## bare, unpassivated (110) InP, surface In atom (bonded to 3 P, and to S of the adsorbate; 0.2 Å below the adsorbate-free surface's top heavy atom) beside the adsorbed product of the step H2S → SH* + H* (H2S dissociates at a bond to H), coverage 0.68 per nm²
PBEsol ΔSCF on r2SCAN+rVV10 geometries results
remark: its lab check passed, but had no case like this; the product may have lower forms
binding energy offset of the indium 3d5/2 photoemission peak from the substrate's own peak: -0.11 eV